{"compound": "LaAu2ZnAl", "space_group": "F222", "method": "GGA-PBEsol", "elastic Debye temperature [K]": 139.7}
{"compound": "La2FeCoCGe2", "space_group": "Cm", "method": "GGA-PBEsol", "elastic Debye temperature [K]": 327.4}
{"compound": "MgCdS2", "space_group": "P-4m2", "method": "PBEsol0", "elastic Debye temperature [K]": 273.0}
{"compound": "Nb4Ru", "space_group": "C2/m", "method": "GGA-PBEsol", "elastic Debye temperature [K]": 369.6, "measured": "Nb0.8Ru0.2 (alloy, Im-3m): Debye temperature = 330 K"}
{"compound": "Li4CuNBr2", "space_group": "Immm", "method": "GGA-PBEsol", "elastic Debye temperature [K]": 320.7}
{"compound": "KAlSeTe", "space_group": "I212121", "method": "r²SCAN", "elastic Debye temperature [K]": 174.9}
{"compound": "Sr3Au2Sn2", "space_group": "C2/m", "method": "GGA-PBEsol", "elastic Debye temperature [K]": 182.5}
{"compound": "RaCoO6At", "space_group": "P312", "method": "GGA-PBEsol", "elastic Debye temperature [K]": 311.2}
{"compound": "CaTa2O6", "space_group": "C2/m", "method": "GGA-PBEsol", "elastic Debye temperature [K]": 392.5}
{"compound": "Hf2Ni2AlAs", "space_group": "I-42d", "method": "GGA-PBEsol", "elastic Debye temperature [K]": 379.3}
{"compound": "LaAgZn2", "space_group": "Pnma", "method": "GGA-PBEsol", "elastic Debye temperature [K]": 225.6}
{"compound": "Ca2AgCu2", "space_group": "C2/c", "method": "GGA-PBEsol", "elastic Debye temperature [K]": 241.7}
{"compound": "Li2PtO3", "space_group": "C2/m", "method": "GGA-PBEsol", "elastic Debye temperature [K]": 408.7}
{"compound": "PdAuSnSb", "space_group": "P3m1", "method": "GGA-PBEsol", "elastic Debye temperature [K]": 203.9}
{"compound": "Ta6W5Mo", "space_group": "Immm", "method": "r²SCAN", "elastic Debye temperature [K]": 257.5}
{"compound": "LaScMn6Rh6P8", "space_group": "P-6m2", "method": "PET-OMat-S (machine-learned potential)", "elastic Debye temperature [K]": 452.1}
{"compound": "Hf2Ti4In3", "space_group": "C2/m", "method": "GGA-PBEsol", "elastic Debye temperature [K]": 313.1}
{"compound": "Au4Li3", "space_group": "Immm", "method": "GGA-PBEsol", "elastic Debye temperature [K]": 218.4}
{"compound": "SrHBr2", "space_group": "Pm", "method": "PET-OMAD-S+D3(BJ) (machine-learned potential)", "elastic Debye temperature [K]": 195.5}
{"compound": "SnSi8C", "space_group": "Cm", "method": "MACE-MPA-0 (machine-learned potential)", "elastic Debye temperature [K]": 426.4}
{"compound": "RuBiPb", "space_group": "Fdd2", "method": "PET-MAD-S 1.6 (machine-learned potential)", "elastic Debye temperature [K]": 212.2}
{"compound": "W3Mo3Al2", "space_group": "Pmm2", "method": "HSE", "elastic Debye temperature [K]": 463.8}
{"compound": "In5GeSe2S2", "space_group": "C2/m", "method": "PET-OMat-S (machine-learned potential)", "elastic Debye temperature [K]": 215.9}
{"compound": "Y4Hf3O12", "space_group": "P-1", "method": "SevenNet-l3i5+D3(BJ) (machine-learned potential)", "elastic Debye temperature [K]": 465.2}